When a complex of La replacing Zr and N replacing O in monoclinic zirconium oxide (space group P21/c) (charge +3, spin 1/2, on the O site with 3 Zr at a mean 2.09 Å, about C1 symmetry, nucleus: Zr with 7 O at 2.02 to 2.30 Å and 1 N at 2.58 Å, 2.58 Å from the atom with the most spin) is calculated with HSE06 hybrid DFT (remark: the sign means little, as η is near 1), the quadrupole coupling eQVzz/h of ⁹¹Zr is -36.8 MHz and the field-gradient asymmetry η is 0.92.
When Cr on C's site in 3C-SiC (space group F-43m) (charge +2, 2 unpaired electrons, Cr relaxed off the site, like an interstitial beside a vacancy, no free-carrier scattering, 1e20 defects/cm³) is calculated with r2SCAN + T-matrix and Boltzmann transport (remark: this method missed its lab check on dopants that give free carriers; the defect's scattering is probably a little low; leaves out scattering by the defect's spin or reorientation; rough, as a distortion around the defect is nearly unstable; the force constants are rough), the mean phonon-defect scattering rate (2 THz) is 3.2 ns⁻¹, the mean phonon-defect scattering rate (3 THz) is 360 ns⁻¹, the mean phonon-defect scattering rate (4 THz) is 80 ns⁻¹, the mean phonon-defect scattering rate (6 THz) is 200 ns⁻¹, the mean phonon-defect scattering rate (8 THz) is 250 ns⁻¹ and the mean phonon-defect scattering rate (12 THz) is 200 ns⁻¹.